With HISS, we obtain for oxygen vacancy with incorporated nitrogen near the interface of amorphous HfO$_{2}$ on amorphous SiO$_{2}$, model 2 (within non-crystalline HfO$_{2}$, 0.3 Å from interface no. 1) (remark: one site in one model; a metastable level in HSE06; the same calculation in HSE06 missed its lab check) a transition level above valence band of amorphous HfO2 (+2/+1) of 1.67 eV. Calculations on interstitial O near the a-HfO$_{2}$/a-Al$_{2}$O$_{3}$ interface (on the a-Al$_{2}$O$_{3}$ side, 1.5 Å from interface 1, bonds: 2 O at charge +2, 2 Al and 1 Hf at charge -2) with HSE06 (remark: one site in one model; the glass itself may hold the carrier; this method missed its lab check) yield a transition level above valence band of amorphous HfO2 (+2/0) of 0.08 eV, a transition level below conduction band of amorphous HfO2 (+2/0) of 5.47 eV, a transition level above valence band of amorphous Al2O3 (+2/0) of 0.17 eV and a transition level below conduction band of amorphous Al2O3 (+2/0) of 5.27 eV.